First-principles data

[DFT-r2SCAN] BaAgSiGe2 (space group I4mm): cell volume per atom = 22 A^3/atom